monoclinic Li2CrO3 (space group C2/c) was studied in r²SCAN+U shifted to the HSE06 gap, where its refractive index at 589 nm (at 7° from a) equals 1.83, its refractive index at 589 nm (nearly perpendicular to the ab plane) equals 2.05 and its refractive index at 589 nm (along b) equals 2.05.
Within r²SCAN+rVV10, triclinic CaSb3 (space group P-1) is found to have an elastic constant (C24) of -1.4 GPa, an elastic constant (C25) of -1.7 GPa, an elastic constant (C26) of 5.2 GPa, an elastic constant (C34) of -1.3 GPa, an elastic constant (C35) of 14.7 GPa and an elastic constant (C36) of -3.3 GPa.
Within r2SCAN, monoclinic KNaAs2O6 (space group C2/c) is found to have a nearest neighbours (As–O) of 1.63 Å, a nearest neighbours (Na–O) of 2.34 Å and a nearest neighbours (K–O) of 2.67 Å.
orthorhombic ZrTaMo (space group Imma) was studied in r2SCAN, where its interband ε2 (3 eV) equals 19 and its interband ε2 (5 eV) equals 11.
Within r²SCAN+rVV10 shifted to the HSE06 gap, triclinic RbCuAuBr6 (space group P1) is found to have a calculated onset above band gap of 0.17 eV, an onset of direct absorption at 10 per μm of 2.19 eV and an efficiency of an ideal solar cell 0.5 μm thick by direct absorption of 19.6 %.
Within r²SCAN+rVV10, triclinic C36H30Ge2O2 (space group P-1) is found to have a calculated least direct gap of 3.65 eV.
Within r2SCAN, trigonal LaGaSi2 (space group P-3m1) is found to have a width of hyperbolic range of 0.01 eV and a mean interband ε2 from 800 to 2500 nm of 29.
CsKTi2Br8 (space group P-1) was studied in r²SCAN+U+rVV10, where its site moments (Ti) equals 0.84 μB.
cubic Fr2TlScF6 (space group Fm-3m) was studied in r²SCAN + spin-orbit coupling, where its valence spin splitting equals 0.00 meV, its valence spin splitting coefficient α equals 0.00 eV Å, its conduction spin splitting equals 0.00 meV and its conduction spin splitting coefficient α equals 0.00 eV Å.
Within r2SCAN, tetragonal Zr6Pb2O (space group P4/mnc) is found to have a volume of 20.5 Å³ per atom.
Within r2SCAN, La2GaAl (space group Amm2) is found to have a formation energy of -0.56 eV per atom.
monoclinic zinc pyroarsenate (space group C2/m) was studied in r2SCAN, where its quadrupole coupling size (As) equals 118 MHz and its highest NQR line (As) equals 59.0 MHz.
Within r2SCAN, hexagonal Yb5Pb3 (space group P63/mcm) is found to have a log moment slope with log volume of -0.73 and a hydrostatic bulk modulus of 39.1 GPa.
Within r²SCAN+rVV10, Fr2Rh3Se4 (space group Fmmm) is found to have a sizes of spin moments (with spin-orbit coupling, Rh) of 0.73 μB.
Within r2SCAN, tetragonal MgRh3Ga2 (space group P4/mmm) is found to have a plasma frequency of 4.89 eV, a rms Fermi velocity of 7.86 ×10⁵ m/s, a resistivity times mean free path of 18.0 ×10⁻¹⁶ Ω m², a lowest plasma frequency of 4.19 eV, a highest plasma frequency of 5.21 eV and a resistivity times mean free path along best axis of 16.1 ×10⁻¹⁶ Ω m².
V3Ir2Pt (space group P4/mmm) was studied in r2SCAN, where its shear modulus equals 131 GPa, its Young's modulus equals 337 GPa, its Poisson ratio equals 0.29, its density equals 14.6 g/cm³, its hydrostatic bulk modulus equals 266 GPa and its universal anisotropy index equals 0.81.
Ti2RuRh (space group P4/mmm) was studied in r2SCAN, where its nearest neighbours (Ti–Rh) equals 2.66 Å and its nearest neighbours (Ti–Ru) equals 2.66 Å.
Within r2SCAN, tetragonal CrMn3Pd12 (space group P4/mmm) is found to have a states at the Fermi level per eV per atom of its element (Cr 3d) of 1.19, a states at the Fermi level per eV per atom of its element (Mn 3d) of 0.15 and a states at the Fermi level per eV per atom of its element (Pd 4d) of 0.92.
Within r2SCAN, SrMg2WN4 (space group Pmn21) is found to have a field gradient Vzz (Sr) of 5.66 ×10²¹ V/m², a field gradient's asymmetry (Sr) of 0.95, a quadrupole coupling size (Sr) of 41.7 MHz, a highest NQR line (Sr) of 6.42 MHz, a field gradient Vzz (Mg) of 0.95 ×10²¹ V/m² and a field gradient's asymmetry (Mg) of 0.11.
Within r2SCAN, cubic Ta6Co16Ge7 (space group Fm-3m) is found to have an electrons per atom (filled shells, Ge 4p) of 3.2 and a band centre from the Fermi level (filled shells, Ge 4p) of -4.81 eV.
orthorhombic Rb3Na4Au4 (space group Immm) was studied in r2SCAN, where its absorption of a small sphere in water (400 to 700 nm) equals 36 μm²/μm³ and its absorption of a small sphere in water (700 to 1350 nm) equals 17 μm²/μm³.
Within r2SCAN, tetragonal Pr2Ni2In (space group P4/mbm) is found to have a width of hyperbolic range of 0.00 eV and a mean interband ε2 from 800 to 2500 nm of 43.
ScHf3N2 (space group P-3m1) was studied in r2SCAN, where its resistivity times mean free path along worst axis equals 16.5 ×10⁻¹⁶ Ω m².
Within r2SCAN, triclinic CuAu2PS4 (space group P1) is found to have an energy above hull of 57 meV/atom, a cohesive energy of 3.43 eV/atom, a density of 6.26 g/cm³ and a formation energy with spin-orbit coupling of -0.173 eV/atom.